Computed values

Formula & Symmetry & Theory & Mean atomic volume [Å3/atom] \\
\hline
MgZnSe2 & I-42d & r2SCANh & 24.4 \\
As1 Ge1 Pa2 Te2 & P4_2/mmc, #131 & r2SCAN & 25.4 \\
Cs3 K2 O11 Os2 & P1, #1 & r2SCAN & 20.5 \\
Rh3 Zn1 & Pm-3m, #221 & PBE & 14.0 \\